LiBeP (P4/nmm), Be vacancy by r²SCAN with HSE06 band edges => charge-state transition level (0/2-) referenced to the VBM 0.26 eV, charge-state transition level (0/2-) under the CBM 1.51 eV